{"compound": "bare Mo(110)", "system": "MoCl5 adsorbed on a full inhibitor layer of p-toluidine (bound by toluidine → C7H8N* + ½ H2; 2.0 per nm²), 1.54 nm² cell", "method": "transition-state theory on optB88-vdW//r²SCAN+rVV10", "remark": "not checked against measurements; the adsorbed precursor is ionized, so this holds only at about one per cell; with estimated vibrations", "Arrhenius activation energy Ea,des for desorption of the intact molecule, T = 400 °C [eV]": 2.69, "log10 of the first-order rate constant for molecular desorption in s⁻¹ at 250 °C": -9.1, "log10 of the first-order rate constant for molecular desorption in s⁻¹ at 400 °C": -3.3, "log10 of the first-order rate constant for molecular desorption in s⁻¹ at 550 °C": 0.4}
{"compound": "Mg-doped polar orthorhombic ZrO₂ (Pca2₁) with Mg on 3.12% of cation sites and charge-compensating vacancies on 1.56% of O sites", "system": "one Zr₃₁MgO₆₃ quasi-random supercell as a single-domain (001) film, equibiaxial strain of -3%, Voigt axes set with 1 on the long axis and 3 on the polarization vector counted from the fluorite structure", "method": "DFT (LDA)", "remark": "not checked against measurements", "second-order elastic constant C11 [GPa]": 444, "second-order elastic constant C22 [GPa]": 383, "second-order elastic constant C33 [GPa]": 428, "second-order elastic constant C23 [GPa]": 167, "second-order elastic constant C13 [GPa]": 155, "second-order elastic constant C12 [GPa]": 234}
{"compound": "gas-phase ion-pair formation e⁻ + Zr(NMe2)(OH)2 → Zr(NMe2)(OH)⁺ + OH⁻ + e⁻", "method": "B2GP-PLYP-D3(BJ)//ωB97X-D3(BJ)", "remark": "not checked against measurements", "thermochemical threshold Eth(0 K) [eV]": 9.61}
{"compound": "CHCC adsorbed on Al-terminated RuAl(100)", "method": "optB88-vdW//rev-vdW-DF2", "remark": "the same calculation in rev-vdW-DF2 missed its lab check", "formation energy w.r.t. CH₄(g) + H₂(g) [eV]": 4.63}
{"compound": "W_Rh in the outermost atomic layer of Rh(100)", "method": "rev-vdW-DF2", "remark": "this method missed its lab check on pure metals", "substitutional energy of W at the Rh site (μ_W and μ_Rh from the pure solids) [eV]": -0.13, "energy change on moving the impurity to this site from an equivalent site 3.7 Å below the surface [eV]": 0.75}
{"compound": "BuSH adsorbed on Si(111), with one H on each top Si atom", "system": "coverage 0.87 per nm², intact", "method": "r²SCAN+rVV10", "slab deformation energy [eV]": 0.00, "E_def(adsorbate) [eV]": 0.00, "interaction energy between the deformed adsorbate and the deformed surface [eV]": -0.32, "nonlocal dispersion contribution to the adsorption energy [eV]": -0.26}
{"compound": "Pca2₁ Hf₀.₅Zr₀.₅O₂ with Y on 12.5% and Ta on 12.5% of the cation sites", "system": "mechanically free, single Hf₁₂Zr₁₂Y₄Ta₄O₆₄ SQS, monodomain, long axis as 1, polarization as 3, sign of P taken from the fluorite reference", "method": "DFT (LDA)", "remark": "not checked against measurements", "second-order elastic constant C44 [GPa]": 88, "second-order elastic constant C55 [GPa]": 91, "second-order elastic constant C66 [GPa]": 131}
{"compound": "the gas-phase dissociative ionization e⁻ + FeCl2(CO) → FeCl2⁺ + CO + 2 e⁻", "method": "B2GP-PLYP-D3(BJ)//ωB97X-D3(BJ)", "remark": "not checked against measurements", "thermochemical threshold Eth(0 K) [eV]": 10.79}
{"compound": "amorphous phase of In-Ga-Zn-O with 10:1:1 cation stoichiometry", "system": "O atom (bonded to 2 In and 2 Zn; 3.97 Å from the defect) at an O vacancy (charge +2; the missing O was bonded to 2 In and 1 Ga; nearest metals In at 2.0 Å, In at 2.2 Å, Ga at 2.3 Å, In at 3.6 Å and Zn at 3.8 Å)", "method": "HSE06 on r²SCAN geometries", "remark": "such values missed their lab check; a learned potential made the glass; includes a lasting rearrangement of the glass", "nuclear quadrupole coupling constant C_Q of ¹⁷O [MHz]": 2.48}
{"compound": "gas-phase electron–VO₂F collision process yielding the VOF⁺ fragment ion, a neutral O atom and 2 free electrons", "method": "CCSD(T)//ωB97X-D3(BJ)", "remark": "not checked against measurements; some of this molecule's thresholds have a large triples correction", "thermochemical threshold Eth(0 K) [eV]": 14.56}
{"compound": "amorphous phase of InGaZnO₄ (3 K/ps quench)", "system": "Ga atom (with a share of the trapped electrons; neighbours O at 1.86, 1.88 and 2.18 Å; nearest metal Zn at 2.44 Å; 1.67 Å from the defect) at an O vacancy holding one H (charge -1; as H on metal; the missing O was bonded to 1 In, 1 Ga and 2 Zn; nearest metals Ga at 1.7 Å, Zn at 1.9 Å, In at 2.4 Å, Zn at 2.5 Å and Ga at 3.5 Å)", "method": "DFT (r2SCAN)", "remark": "not checked against measurements; a learned potential made the glass; it may ionize in a larger cell; metals trap two of the electrons, and in HSE06 such forms are almost never as stable as charge +1; without the cell's charged background, about 0.2 eV higher per unit of positive charge; with the core hole its sign may differ", "initial-state Ga 1s core-level binding energy shift relative to the Ga average in the defect-free film [eV]": -0.41, "initial-state Ga 1s core-level shift (CLS) from the same atom's binding energy in the pristine structure [eV]": -0.29}
{"compound": "Al(CH₃)* on Cu(111)", "method": "optB88-vdW//rev-vdW-DF2", "remark": "the same calculation in rev-vdW-DF2 missed its lab check", "formation energy w.r.t. Al(s) + CH₄(g) + H₂(g) [eV]": -0.22}
{"compound": "missing O atom near the SiO₂-on-Si₃N₄ interface", "system": "at a depth of 0.4 Å in amorphous SiO₂ from interface 1, 2-fold coordinated by Si", "method": "hybrid DFT (HSE06)", "remark": "one site in one model; the carrier is trapped on other atoms nearby; this method missed its lab check", "vertical transition level relative to the a-Si₃N₄ valence band maximum, q = -1 → 0 [eV]": 1.74, "E_relax after vertical transition (-1 → 0) [eV]": 1.48, "mass-weighted distortion ΔQ (0/-1) [amu^½ Å]": 3.3}
{"compound": "S vacancy with added 2 F near the interface of amorphous SiO2 on monolayer MoS2", "system": "1.5 Å inside the MoS₂ monolayer, measured from interface 1", "method": "r²SCAN+rVV10", "remark": "one site in one model; the defect moves or rebonds away from this site; includes a wider rearrangement of the stack; not checked against measurements", "binding energy (positive if bound) relative to 2 free F atoms (Fermi level at mid-gap of monolayer MoS2) [eV]": 7.63}
{"compound": "wurtzite-type Al₀.₆₇Sc₀.₃₃N with gallium substituted on 16.7% of the cation sites", "system": "(0001) layer, +2% biaxial strain, one quasi-random Al₂₄Sc₁₆Ga₈N₄₈ structure, lowest polarization-inversion path found with no constraint on the path, 48 formula units", "method": "HSE06 on r²SCAN+rVV10 geometries", "remark": "not checked against measurements", "polarization switching barrier [meV per formula unit]": 59.9}
{"compound": "the aqueous conversion of [TiOF(H2O)4]⁺ (distorted octahedral, singlet) to [TiF(OH)2(H2O)2]⁺ (trigonal bipyramidal, singlet)", "system": "balanced by liquid water", "method": "ωB97M-V/SMD//B3LYP-D4 with no outer waters", "remark": "not checked against measurements", "ΔG° at 25 °C [kJ mol⁻¹]": 16.9}